Computed values

Within HSE, In2GaAlSbP3 [P1, #1] (remark: doubtful: it includes the strain energy of another functional's geometry) is found to have an excess enthalpy over a mechanical mixture of I-4 In2GaAlP4 and I-4 In2GaAlSb4 of 36.73 meV/atom.

Within GLLB-SC, K2SrSnTe4 [I-42m, #121] is found to have a calculated band-gap energy of 1.98 eV.

Within HISS+SOC, Ge3SSe2 [C2/m] is found to have a calculated direct band gap of 0.325 eV.

MgCd4Se5 [I-4m2, #119] was studied in GGA-PBEsol, where its lowest q = 0 optical phonon frequency ν_opt (minus sign if imaginary) equals 34.15 cm-1.